Simulation summary

| crystal | system | theory | remark | result |
|---|---|---|---|---|
| SiO2 on 4H-SiC(0001) and (000-1) | C atom (bonded to 1 C at 1.52 Å and 3 Si at 1.97 to 1.98 Å; 1.6 Å from the defect's centre; 3.2 Å into the 4H-SiC from the interface at the C face (000-1) of 4H-SiC) at a Si vacancy (charge +2; 3.8 Å into the 4H-SiC from the interface at the C face (000-1) of 4H-SiC) in a stack | r2SCAN ΔSCF on HSE06 geometries | atoms' shifts narrowly missed their lab check; one small model of the interface; atoms move off their sites | core-level C 1s binding-energy shift (relative to the mean line inside the 4H-SiC without the defect) 1.94 eV |
| clean W(110) surface | C atom (bonded to 2 H and 2 C; C-C 1.52 Å) of intact adsorbed BuNH2, surface coverage 0.88 nm⁻² | PBEsol ΔSCF on r2SCAN+rVV10 geometries | not checked against measurements | core-level C 1s binding-energy shift (relative to C bonded to 2 H and 2 C in gaseous BuNH2, 1.52 and 1.52 Å from its heavy neighbours, after adding the adsorbate-free surface's work function) -0.72 eV |
| clean Cu(111) surface | C atom (bonded to H, C and Co, and to 3 Cu of the surface) of intact adsorbed dicobalt hexacarbonyl tert-butylacetylene, surface coverage 0.67 nm⁻² | PBEsol ΔSCF on r2SCAN+rVV10 geometries | not checked against measurements; partly dissociated, with a bond stretched by over 18% | core-level C 1s binding-energy shift (relative to C bonded to H, C and 2 Co in gaseous CCTBA, after adding the adsorbate-free surface's work function) -1.83 eV |
| α-cristobalite SiO2(101) with 4.9 single silanols per nm² | C atom (in C6H20HfN3O3Sn; bonded to 3 H and N; C-N 1.47 Å; one of 2 alike) of the adsorbed product of the step Sn-O-H* + Hf(NMe2)4 → Sn-O-Hf(NMe2)3* + HNMe2 (earlier: SnCl4 binds at O-H and loses Cl as HCl, then H2O replaces the grafted group's Cl with OH, releasing HCl (three times)), coverage 0.61 per nm² | HSE06 ΔSCF on r2SCAN+rVV10 geometries | not checked against measurements; the product may have lower forms | core-level C 1s binding-energy shift (relative to C bonded to 3 H and N in gaseous Hf(NMe2)4, a mean over 8 such atoms) 0.73 eV |
| β-Si3N4(0001) surface with 6.0 NH2 and 6.0 NH groups per nm² | C atom (in C4H10O2Sb; bonded to 2 H, O and C; one of 2 alike) of the adsorbed product of the step N-H* + Sb(OEt)3 → N-Sb(OEt)2* + EtOH, surface coverage 0.67 nm⁻² | r2SCAN ΔSCF on r2SCAN+rVV10 geometries | not checked against measurements; the product may have lower forms; less sure, as electrons probably drifted into a level that the hole pulls down | core-level C 1s binding-energy shift (relative to C bonded to 2 H, O and C in gaseous Sb(OEt)3) -1.70 eV; final-state (screening) part of the C 1s shift (relative to C bonded to 2 H, O and C in gaseous Sb(OEt)3) -1.01 eV |
| clean (-111)-oriented monoclinic HfO2 surface | C atom (in C4H9O; bonded to 3 H and C; one of 3 alike) of reacted tBuOH (split into C4H9O (on Hf) and H (on O)), surface coverage 0.76 nm⁻² | HSE06 ΔSCF on r2SCAN+rVV10 geometries | not checked against measurements; other products may be lower | core-level C 1s binding-energy shift (relative to C bonded to 3 H and C in gaseous tBuOH) -0.54 eV |
| hydroxylated (-111) surface of monoclinic ZrO2 with 4.5 bridging OH groups per nm² | C atom (bonded to H and 2 N) of intact adsorbed imidazole, surface coverage 0.75 nm⁻² | r2SCAN ΔSCF on r2SCAN+rVV10 geometries | not checked against measurements | core-level C 1s binding-energy shift (relative to C bonded to H and 2 N in gaseous imidazole) -0.38 eV; initial-state part of the C 1s shift (relative to C bonded to H and 2 N in gaseous imidazole) 0.95 eV; final-state (screening) part of the C 1s shift (relative to C bonded to H and 2 N in gaseous imidazole) -1.33 eV |
| a-Al2O3 (7.2 OH/nm²) | C atom (bonded to 3 H and C; one of 4 alike) of intact adsorbed Si(OEt)4, surface coverage 0.45 nm⁻² | PBEsol ΔSCF on r2SCAN+rVV10 geometries | not checked against measurements; one small patch, and a learned potential made the glass; the surface is metastable, as it has a lower form | core-level C 1s binding-energy shift (relative to C bonded to 3 H and C in gaseous Si(OEt)4) 0.02 eV |